Computed values

Task: estimate the RPBE//rev-vdW-DF2 result for the reaction Al(dmap)(CH3)* → Al(CH3)* + dmap* on Al/Ni-terminated NiAl(110) (dmap: 1-dimethylamino-2-propoxide) (remark: no saddle was found on the path).
Answer: peak energy of the proposed reaction pathway with respect to the adsorbed reactant 0.99 eV

Q: What does rev-vdW-DF2 give for BHF₂(a) → BF₂(a) + H(a) on the Mo(111) facet (remark: this method missed its lab check; no saddle was found on the path)?
A: The peak energy of the proposed reaction pathway with respect to the adsorbed reactant is 0.12 eV and the energy of the highest point on the proposed path relative to the gas-phase reactant is -1.06 eV.

Q: What does optB88-vdW//rev-vdW-DF2 give for Al(CH₃CH(CH₂)CH₃)3Cl* → Al(CH₃CH(CH₂)CH₃)3* + Cl* on the Al-terminated θ-CuAl₂(001) surface (remark: the same calculation in rev-vdW-DF2 missed its lab check; no saddle was found on the path)?
A: The peak energy of the proposed reaction pathway with respect to the adsorbed reactant is 0.52 eV.

Task: estimate the optB88-vdW//rev-vdW-DF2 result for the fragmentation of adsorbed Co(CO)₃ into Co(CO)₂ and CO adspecies on Si-terminated CoSi₂(111) (remark: the same calculation in rev-vdW-DF2 missed its lab check; no saddle, as the path falls straight to the products).
Answer: peak energy of the proposed reaction pathway with respect to the adsorbed reactant 0.39 eV

Task: estimate the rev-vdW-DF2 result for the reaction HCl* → Cl* + H* on Ru(0001) (remark: this method missed its lab check; no saddle was found on the path).
Answer: peak energy of the proposed reaction pathway with respect to the adsorbed reactant 0.14 eV and energy of the highest point on the proposed path relative to the gas-phase reactant -0.22 eV

Q: What does optB88-vdW//rev-vdW-DF2 give for the reaction RhCl(PF3)2* → RhCl(PF3)* + PF3* on Rh(111) precovered with 2.5 Cl per nm² (1.57 nm² cell) (remark: the same calculation in rev-vdW-DF2 missed its lab check on clean surfaces' barriers; it may split as it lands; no saddle, as the path falls straight to the products)?
A: The peak energy of the proposed reaction pathway with respect to the adsorbed reactant is 0.01 eV.

Task: estimate the rev-vdW-DF2 result for the reaction Ir(cyclo[CCH2CH2CHCHCH2CH2CH])(Cp)* → Ir(Cp)* + cyclo[CCH2CH2CHCHCH2CH2CH]* on Ir(111) (remark: this method missed its lab check; no saddle was found on the path).
Answer: peak energy of the proposed reaction pathway with respect to the adsorbed reactant 1.39 eV

Task: estimate the r2SCAN+rVV10//rev-vdW-DF2 result for the reaction Al(CH3CH(CH2)CH3)2(Cp)* → Al(CH3CH(CH2)CH3)2* + (Cp)* on Al-terminated RuAl(100) (remark: the same calculation in rev-vdW-DF2 missed its lab check; no saddle, and the path may rise further).
Answer: peak energy of the proposed reaction pathway with respect to the adsorbed reactant 0.19 eV and energy of the highest point on the proposed path relative to the gas-phase reactant -1.60 eV

Task: estimate the r2SCAN+rVV10//rev-vdW-DF2 result for SiH₂I* dissociation to SiHI* + H* over the hexagonal MoSi₂(101̄1) surface with Si termination (remark: the same calculation in rev-vdW-DF2 missed its lab check; the surface itself rearranges; no saddle, as the path falls straight to the products).
Answer: peak energy of the proposed reaction pathway with respect to the adsorbed reactant 0.04 eV

Task: estimate the rev-vdW-DF2 result for H atom transfer from adsorbed SiH₃F to the Si-terminated Mo₃Si(110) surface, leaving SiH₂F* (remark: this method missed its lab check; no saddle was found on the path; the top lies below the separated reactants or products).
Answer: peak energy of the proposed reaction pathway with respect to the adsorbed reactant 0.21 eV and energy of the highest point on the proposed path relative to the gas-phase reactant -1.35 eV

Q: What does RPBE//rev-vdW-DF2 give for the surface reaction Sc(CH₃NC(CH₃)NCH₂)(ads) → Sc(ads) + CH₃NC(CH₃)NCH₂(ads) on Al₃Sc(111), Al/Sc-terminated (remark: no saddle was found on the path)?
A: The peak energy of the proposed reaction pathway with respect to the adsorbed reactant is 1.30 eV.

Task: estimate the RPBE//rev-vdW-DF2 result for AlHF* ⟶ AlF* + H* at the Al-terminated (110) facet of γ-phase TiAl (remark: no saddle was found on the path).
Answer: peak energy of the proposed reaction pathway with respect to the adsorbed reactant 0.20 eV

Task: estimate the r2SCAN+rVV10//rev-vdW-DF2 result for Br atom transfer from adsorbed TiBr₃ to the Al-terminated Al₃Ti(110) surface, leaving TiBr₂* (remark: the same calculation in rev-vdW-DF2 missed its lab check; may include the slab's own magnetism; the program warned about an electronic state; no saddle was found on the path).
Answer: peak energy of the proposed reaction pathway with respect to the adsorbed reactant 0.26 eV

Q: What does RPBE//rev-vdW-DF2 give for the reaction SiI2CH2CHCH2* → CH2CHCH2* + SiI2* on Ni/Si-terminated NiSi(111) (remark: no saddle was found on the path)?
A: The peak energy of the proposed reaction pathway with respect to the adsorbed reactant is 1.39 eV.

Q: What does rev-vdW-DF2 give for the reaction Ti(N(CH3)2)3* → Ti(N(CH3)2)2* + N(CH3)2* on Si-terminated C54-TiSi2(111) (remark: this method missed its lab check; no saddle, as the path falls straight to the products)?
A: The peak energy of the proposed reaction pathway with respect to the adsorbed reactant is 0.27 eV.

Q: What does rev-vdW-DF2 give for O atom transfer from adsorbed WO₂I₂ to the Si-terminated (112) surface of tetragonal WSi₂, leaving WOI₂* (remark: this method missed its lab check; the surface itself rearranges; an earlier saddle may be higher; no saddle was found on the path)?
A: The peak energy of the proposed reaction pathway with respect to the adsorbed reactant is 0.43 eV and the energy of the highest point on the proposed path relative to the gas-phase reactant is -2.71 eV.

Q: What does r2SCAN+rVV10//rev-vdW-DF2 give for SiH₂I* dissociation to SiH₂* + I* over the Ru/Si-terminated CsCl-type RuSi(110) slab (remark: the same calculation in rev-vdW-DF2 missed its lab check; no saddle was found on the path)?
A: The peak energy of the proposed reaction pathway with respect to the adsorbed reactant is 0.01 eV.

Task: estimate the rev-vdW-DF2 result for decomposition of adsorbed Ti(HI)NI₃ to adsorbed TiNI₃ and adsorbed HI on N/Ti-terminated TiN(100) (remark: this method missed its lab check; no saddle was found on the path).
Answer: peak energy of the proposed reaction pathway with respect to the adsorbed reactant 0.11 eV